Computed values

spinel nickel orthogermanate, Fe-on-Ge substitution, 1 out of 4
functional: DFT (r2SCAN)
lattice constant a: 8.228 Å
mean distance from the doped site to its 4 nearest neighbours: 1.881 Å
change in volume per atom: 0.217 %

AgCuZn2 (R-3m), (11-20) surface, 4.1 Å film
functional: DFT (r2SCAN)
remark: doubtful: it includes the strain energy of another functional's geometry
surface energy: 1.2 J/m²

rhombohedral Al7P2AsSb4 (R3m, #160), Si-on-Sb substitution (site 1 of 4), 1 out of 16
functional: r2SCAN+D3(BJ)
remark: doubtful: it includes the strain energy of another functional's geometry
substitution energy: 1.0 eV

hexagonal Ti4C2GeSn (11-20) (P-6m2, #187), film 6.2 angstroms in thickness
functional: DFT (r2SCAN)
surface energy: 2.3 J/m²

triclinic CuWO4 (P-1), Y substituting for W, 1 in 4
functional: DFT-PBEsol
remark: not the ground state; doubtful: the moment doesn't fit the electron count, so bands are partly filled on this k-mesh
density of states within about 0.4 eV of the Fermi level: 0.295 states/eV per atom
spin polarisation near the Fermi level: -11.41 %
net spin moment of the cell: 2.221 μB
largest spin moment on one atom: 0.745 μB

orthorhombic RuFeSi (100) (Cmcm, #63), film 5.7 angstroms in thickness
functional: DFT-PBEsol
surface energy: 2.7 J/m²

Ge2Si (P-3m1), neutral Li interstitial, 24-atom cell
functional: hybrid DFT (HSE06)
calculated widest gap near the Fermi level: 0.938 eV
calculated gap between filled and empty levels: 0.000 eV

Hf2Co3Ge (P63/mmc), (10-10) surface, 4.3 Å film
functional: DFT (r2SCAN)
density of states within about 0.2 eV of the Fermi level: 1.086 states/eV per atom